Formula; Space group; System; Method; Remark; Result
bare wurtzite ZnO(10-10); -; reaction AlCl3 → AlCl2* + Cl* (dissociative adsorption), cell area 1.34 nm²; HSE06-D3(BJ)//r2SCAN+rVV10; -; "calculated band gap of the thin slab before the reaction step (surface states included) 2.51 eV; slab HOMO energy vs. vacuum before reaction -6.72 eV; lowest unoccupied energy level of the starting slab with respect to vacuum -4.21 eV; calculated band gap of the thin slab at the transition state (surface states included) 2.51 eV; calculated E_gap (thin slab, incl. surface states, products adsorbed) 2.46 eV"
a-InGaO (In:Ga = 1:5); -; "Ga atom (with a share of the trapped electrons; neighbours O at 1.90, 1.90 and 1.94 Å; nearest metal Ga at 2.66 Å; 1.47 Å from the defect) at an O vacancy (charge 0; the missing O was bonded to 1 In and 2 Ga; nearest metals Ga at 1.5 Å, Ga at 1.7 Å, In at 2.2 Å, Ga at 3.5 Å and Ga at 3.6 Å)"; r2SCAN ΔSCF; "not checked against measurements; a learned potential made the glass"; Ga 2p core-level binding energy shift relative to the Ga average in the defect-free film -0.39 eV
(Na, Ta) co-substituted perovskite CaTiO3 (4 Na on Ca sites and 4 Ta on Ti sites per 8 formula units); -; 1 SQS cell, unstressed, sp. gr. P1, apc ≤ bpc ≤ cpc, monodomain, 0 K, const. strain; DFT-LDA; "the same calculation in r2SCAN+rVV10 missed its lab check; the perovskite cell's tilts and polarity may come from its cation order; the cell is polar, so this may be a frozen ferroelectric's response; r2SCAN+rVV10 overestimates undoped CaTiO3's permittivity"; "a-axis relative permittivity between −1 and +1 MV/cm 89.1; P(1 MV/cm) − P(0) along a in the stiffer sense 7.59 μC cm⁻²; stored energy density at 1 MV/cm along a (stiffer field polarity) 3.71 J/cm³; field-induced polarization along a at 1 MV/cm (softer sense) 8.00 μC cm⁻²; stored energy density ∫E dP from 0 to 1 MV/cm along a, in the softer sense 3.96 J/cm³"
monoclinic YAl3N4; Cm, no. 8; Ba(Y), atomically ordered alloy; hybrid DFT (HSE06); not checked against measurements; photoluminescence linewidth at 300 K for recombination of a conduction-band electron with the defect in charge state 0 0.55 eV